Calculated properties

Task: estimate the HSE result for an As dangling bond (backed by three Ga) with added H near the interface of HfO2 on GaAs(110) (0.9 Å inside GaAs from interface 1, the top GaAs (110) surface capped by HfO2) (remark: one site in one model; shallow levels aren't counted; a lower structure may be missing).
Answer: stable charge across the gap of GaAs 0.00 e